Calculated properties

Within BLYP, tetragonal NpB6 (P4/mmm) is found to have a largest atomic spin magnetic moment of 3.771 μB.
A substitutional indium impurity at the silicon site in tetragonal Rh3Si (I4/mcm) (1/8 substitution) was studied in HISS, where its density of states within about 0.4 eV of the Fermi energy equals 0.527 states/eV per atom.
TaRu3Si2 (P4/mmm) was studied in HSE06, where its density of states within about 0.2 eV of the Fermi energy equals 0.463 states/eV per atom.
The (10-10) surface of hexagonal Sr6SiSn2 (P-62m) (7.5 Å slab) was studied in r²SCAN, where its surface energy per unit area equals 0.65 J/m^2.
Within WC, neutral cobalt on the nickel site in monoclinic Co5Ni2Al7 (C2/m) (28-atom cell, chemical potentials of the pure elements) (remark: doubtful: it includes the strain energy of another functional's geometry) is found to have a defect formation enthalpy ΔH_f of 0.04 eV.
orthorhombic HfAuZn4 (Cmmm) was studied in GAM, where its density of states within about 0.4 eV of the Fermi energy equals 0.356 states/eV per atom.
The (110) surface of MgY2S3 (I4/mmm) (10.7 Å film) was studied in r²SCAN, where its surface energy per unit area equals 0.66 J/m^2.
The (110) surface of tetragonal TiWN (I41md) (8.9 Å slab) was studied in HSE06, where its theoretical energy gap equals 0.00 eV.
A substitutional bismuth impurity at the antimony site in hexagonal Ca5Sb3 (P63/mcm) (1/12 substitution) was studied in HSE12s, where its density of states within about 0.4 eV of the Fermi energy equals 0.235 states/eV per atom.
Within r²SCAN, the (110) surface of orthorhombic Ti2V2GaS8 (Imm2) (14.5 Å slab) is found to have a mean NN distance of 2.312 angstrom, a separation of the film's two opposite outermost atomic planes of 12.76 angstrom and a closest atom–atom distance of 2.239 angstrom.
Within HSE06, a neutral Ru vacancy in SrRuAgP (P4/nmm) (32-atom cell, from the pure elements) (remark: doubtful: it includes the strain energy of another functional's geometry) is found to have a defect formation enthalpy ΔH_f of 2.53 eV.
Ti2V2CN3 (R-3m) was studied in PBEsol, where its softest optical mode frequency at q = 0 (negative if unstable) equals 118.8 cm-1.
Neutral sulfur on the selenium site in orthorhombic Cd2SSe (Pmmn) (cell size N_atoms = 32) was studied in HSE06, where its theoretical largest eigenvalue gap in the neighborhood of the Fermi level equals 0.668 eV and its theoretical gap between the highest occupied and lowest unoccupied levels equals 0.668 eV.
A substitutional mercury impurity at the zinc site in tetragonal YHfZn2 (P4/mmm) (1/16 substitution) was studied in PBEsol, where its density of states within about 0.4 eV of the Fermi energy equals 0.718 states/eV per atom.
The (110) surface of tetragonal Sc2IrAl (P4/mmm) (11.6 Å slab) was studied in BEEF-vdW, where its theoretical energy gap equals 0.00 eV.
Pb3SnTeSSe2 (C2/m) was studied in evGW@r²SCAN, where its theoretical energy gap equals 0.33 eV.
Within r²SCAN, orthorhombic Ba2AuAs (Immm) is found to have a bulk modulus K of 39 GPa.
Within HSE06, trigonal HfZr2SiC4 (P3m1) is found to have a cell volume per atom of 14.7 A^3/atom.
monoclinic Ca3Cu4Si2 (C2/m) was studied in PET-OMat-S (machine-learned potential), where its isotropic shear modulus μ (Hill approximation) equals 23.89 GPa, its Hill Young's modulus E_H equals 62.33 GPa, its Poisson's ratio from the Hill-averaged bulk and shear moduli equals 0.304, its longitudinal sound speed in the polycrystalline material equals 4.574 km/s, its isotropic aggregate V_S equals 2.426 km/s and its Θ_D (elastic) equals 299.6 K.
Within r²SCAN, the (11-20) surface of Rh2Sn3 (P63/mmc) (8.3 Å film) is found to have a theoretical energy gap of 0.00 eV.
Within r²SCAN+rVV10, the (010) surface of monoclinic In3Al2NP4 (Cm) (5.9 Å slab) is found to have an EA of 4.45 eV.
The (11-20) surface of hexagonal Cr2MoVN4 (P-6m2) (5.5 Å slab) was studied in r²SCAN, where its mean NN distance equals 1.911 angstrom, its separation of the film's two opposite outermost atomic planes equals 4.230 angstrom and its closest atom–atom distance equals 1.859 angstrom.
The (10-10) surface of hexagonal Sc3NiAl3Si2 (P-62m) (22.7 Å slab) was studied in vdW-DF2, where its density of states within about 0.2 eV of the Fermi energy equals 0.453 states/eV per atom.
BaCa3Al8 (R3m) was studied in PBEsol, where its density of states within about 0.4 eV of the Fermi energy equals 0.516 states/eV per atom.
S substituting for N in Ti5Ge3N (P63/mcm) (1 in 4) was studied in PBEsol (remark: doubtful: the average over energy may be far from the value at the Fermi level itself, and can even change the other way), where its density of states within about 0.4 eV of the Fermi energy equals 0.585 states/eV per atom.
Within HISS, the (101) surface of Nb2Pt (I4/mcm) (10.0 Å film) is found to have a work function of 4.38 eV.
A substitutional niobium impurity at the germanium site in tetragonal MgGeP2 (I-42d) (1/8 substitution) was studied in GW (G₀W₀@HSE06), where its theoretical gap between the highest occupied and lowest unoccupied levels equals 0.969 eV.
A neutral vacancy on the tin sublattice in orthorhombic HfSnTe4 (Cmc21) (36-atom cell, chemical potentials of the pure elements) was studied in HSE06+D3(BJ) (remark: doubtful: it includes the strain energy of another functional's geometry), where its defect formation enthalpy ΔH_f equals 2.60 eV.
The (100) surface of monoclinic Cd5HgTe6 (C2) (20.7 Å slab) was studied in TM, where its ionization potential (IP) equals 5.16 eV.
Within HSE06, the (110) surface of tetragonal Ta5Fe (P4/mmm) (6.7 Å slab) is found to have a magnetic moment per atom of 0.13 μB/atom.
A nanosheet of rhombohedral TiCl2 (R3m) (4-layer) was studied in r²SCAN+rVV10, where its hole effective mass (harmonic mean over directions) equals 0.601 m₀.
A substitutional rhenium impurity at the gallium site in tetragonal Ga2Te5 (I4/m) (1/8 substitution) was studied in r²SCAN, where its energy of substitution equals 3.51 eV.